{"formula": "perovskite modification of LaAlO₃", "case": "stress-free, space group Imma", "xc": "r²SCAN+rVV10", "remark": "not checked against measurements; its symmetry isn't settled", "mean bond distance around La [angstrom]": 2.650, "shortest La–ligand distance [angstrom]": 2.500, "ECN of La": 11.4, "maximum La displacement from the ideal position [angstrom]": 0.00, "mean bond distance around Al [angstrom]": 1.896, "shortest Al–ligand distance [angstrom]": 1.896}
{"formula": "Ta substituting for Al in a stack of amorphous Al₂O₃ sandwiched between TaN(001) electrodes, with 4.8 nm⁻² of excess O", "case": "z = 2.4 Å from the electrode's outer plane, interface 1, 4 O coordination, 8.0×10¹³ cm⁻²", "xc": "DFT-r2SCAN", "remark": "one site in one model; includes a wider rearrangement of the stack; only its sign was checked against measurements", "electron Schottky barrier shift (positive if the effective work function rises) [eV]": 0.05}
{"formula": "gas-phase reaction [Y(OMe)3]2 → 2 Y(OMe)3", "xc": "a collision-limit estimate on PBE0-D3(BJ)", "remark": "not checked against measurements", "upper-bound log10 k(p→∞) at 200 °C, with k in s⁻¹": -5.8, "upper-bound log10 k(p→∞) at 300 °C, with k in s⁻¹": -1.0, "upper-bound log10 k(p→∞) at 400 °C, with k in s⁻¹": 2.3}
{"formula": "amorphous Al2O3 with 7.2 F per nm²", "case": "surface Al atom (bonded to F and 3 O; 1.6 Å below the adsorbate-free surface's top heavy atom) beside intact adsorbed HBr, coverage 0.90 per nm²", "xc": "r²SCAN on r²SCAN+rVV10 geometries", "remark": "one small patch, and a learned potential made the glass; the surface is metastable, as it has a lower form; a bond of the surface opens", "Q_Bader of Al (ground state) [e]": 2.49, "Bader atomic charge q(Al) in the core-hole final state, hole charge counted [e]": 2.96}
{"formula": "m-zirconia", "case": "Re on the Zr site, total magnetic moment 1 μB for q = +2 and 2 μB for q = +1", "xc": "DFT-r2SCAN", "remark": "the host also self-traps holes; such barriers missed their lab check, and real ones can be far lower", "classical h⁺ capture barrier (CCD curve crossing, q_initial = +1) [eV]": 0.13, "ΔEb for h⁺ capture (Marcus), initial charge state +1 [eV]": 0.10}
{"formula": "aqueous conversion of [FeF5(H2O)]²⁻ (octahedral, sextet) to [FeF5]²⁻ (trigonal bipyramidal, sextet)", "case": "water gained or lost referenced to the liquid", "xc": "LC-ωPBE-D3(BJ)/SMD//B3LYP-D4 with no outer waters", "remark": "not checked against measurements", "ΔG° at 25 °C [kJ mol⁻¹]": -11.6}
{"formula": "a-TiO₂ with a surface OH coverage of 4.1 per nm²", "case": "H2 adsorbed on a full inhibitor layer of acetylacetone (enol) (bound by Hacac + OH* → C5H7O2* + H2O; 2.0 per nm²), 1.46 nm² supercell", "xc": "transition-state theory on r²SCAN+rVV10", "remark": "this method missed its lab check on layers' densities and losses; one patch of a glass that a learned potential made", "activation energy for molecular desorption from the Arrhenius equation at 250 °C [eV]": 0.04, "log10 of the frequency factor for molecular desorption in s⁻¹ at 250 °C": 13.3, "150 °C rate constant for desorption as the intact molecule, as log10(k/s⁻¹)": 12.9, "250 °C rate constant for desorption as the intact molecule, as log10(k/s⁻¹)": 13.0, "350 °C rate constant for desorption as the intact molecule, as log10(k/s⁻¹)": 13.0, "450 °C rate constant for desorption as the intact molecule, as log10(k/s⁻¹)": 13.1}
{"formula": "Pca2₁ ZrO₂ with Sc on 3.12% and Nb on 3.12% of the cation sites", "case": "σ = 0, Zr₃₀ScNbO₆₄ SQS (one configuration), homogeneous P reversal through P4_2/nmc", "xc": "DFT (LDA)", "remark": "not checked against measurements", "barrier height for polarization switching [meV per formula unit]": 39.1, "energy difference between the reversed and initial states at fixed dopant positions [meV per formula unit]": 0.0, "Ps = ΔP/2 along the c axis [μC/cm2]": 56.6}
{"formula": "pristine TiN(100) compared to amorphous Si₃N₄ bearing NH₂ (4.3 nm⁻²) and NH (4.3 nm⁻²)", "case": "initial uptake of tricarbonyl(trimethylenemethane)ruthenium after the inhibitor butyltrihydroxysilane (100 Pa; a layer with a one-molecule gap in each cell wherever it stays), precursor pressure at the surface 10 Pa", "xc": "transition-state theory on rev-vdW-DF2//r²SCAN+rVV10 (no better than guessing on published processes)", "remark": "this method missed its lab check on sticking probabilities; first steps on ideal surfaces, not a film's selectivity; one patch of a glass that a learned potential made; the slab has a lower form; this approach missed its lab check on selectivity; uptake on Si3N4 is rough; uptake on TiN(100) may be too low", "orders of magnitude in uptake-rate ratio, TiN(100) over Si₃N₄, at 150 °C": -32.3, "orders of magnitude in uptake-rate ratio, TiN(100) over Si₃N₄, at 250 °C": -26.6, "orders of magnitude in uptake-rate ratio, TiN(100) over Si₃N₄, at 350 °C": -22.7}
{"formula": "amorphous GeO2", "case": "reaction Ge-O + HF → Ge-F + H-O of one molecule with one Ge-O bond, at one 1.75 Å bond picked as typical, with the attacked Ge bonded to 4 O, and the leaving O to 2 Ge at an angle of 132° to the bond", "xc": "r²SCAN+rVV10", "remark": "not checked against measurements; a learned potential made the glass", "ΔE(free molecule + empty glass → pre-reaction complex) [eV]": -0.40}
{"formula": "wurtzite AlN alloyed with Sr and Ti at 8.33% and 8.33% of the cation sites, respectively", "case": "zero pressure, one Al₄₀Sr₄Ti₄N₄₈ SQS", "xc": "DFT-PBEsol", "longitudinal wave velocity along the c axis at constant electric displacement [km/s]": 9.19}
{"formula": "gas-phase dissociation BMeBr2⁻ → BMeBr + Br⁻", "xc": "ωB97M-V//ωB97X-D3(BJ)", "remark": "not checked against measurements", "dissociation energy at 0 K [eV]": 1.44}
{"formula": "Ge(001) with an overlayer of Al₂O₃", "case": "mean line of the regular Ge atoms inside the Ge in a stack", "xc": "r²SCAN ΔSCF on HSE06 geometries", "remark": "one small model of the interface", "difference of the Ge 2p binding energy from that of gaseous GeH4 (the solid's counted from the valence band maximum of Ge, and the gas's from the vacuum level) [eV]": -7.44}
{"formula": "the gas-phase dissociative electron attachment e⁻ + GeF3Br → GeF2Br⁻ + F", "xc": "B2GP-PLYP-D3(BJ)//ωB97X-D3(BJ)", "remark": "not checked against measurements", "thermochemical onset at 0 K [eV]": 1.39}
{"formula": "H interstitial in an amorphous In-Zn mixed oxide (In:Zn = 1:5 by moles of metal)", "case": "N = 150 atoms, sample 5", "xc": "DFT-r2SCAN", "remark": "a learned potential made the glass; not checked against measurements; the RPA puts such levels lower in energy", "conduction band minimum minus the (+1/-1) transition level from the lowest formation energy over sites in each charge state (only the hydride included for -1) [eV]": -1.08}
{"formula": "N on O's site in amorphous InGaZnO4 (cooled at 3 K/ps)", "case": "at an O site originally bonded to Ga at 1.85 Å, Zn at 1.96 Å, In at 2.16 Å, In at 2.38 Å", "xc": "DFT-HSE06", "remark": "a learned potential made the glass; not checked against measurements, and a related check on crystals missed; a single hole may be bound too weakly; one site in one model", "E_CBM - E(0/+1) [eV]": 0.85, "E_CBM - E(−1/0) [eV]": 1.72, "E(0/+1) - E_VBM [eV]": 1.71, "E(−1/0) - E_VBM [eV]": 0.83}